Crystal	Symmetry	System	Functional	Result
AsNbSe8Tl6	P-43m, cubic	-1% biaxial strain in the (001) plane	HSE06@PBE	computed Eg (direct) 1.716 eV
Al3C2Si	P63/mmc, hexagonal	-	DFT-PBEsol	K0 125 GPa
Co3Ni4Cu3 intermetallic	P3m1, trigonal	-	DFT (r2SCAN)	computed VBM–CBM gap 0.00 eV
Pb6W2O10Br3Cl	Amm2	-1% uniaxial strain along [001]	PET-OMat-S (machine-learned potential)	volume per atom 20.0 Å³ per atom